At the PET-MAD-S 1.6 (machine-learned potential) level, MgZnSe2 [Pmn21] shows a ΔE vs. Pmc21 order of -0.271 meV/atom.